First-principles data

crystal; space group; case; theory; atomic volume [Å^3/atom]
Ti2PtPdGa2; P-6m2; at 12 GPa; HSE06; 14.2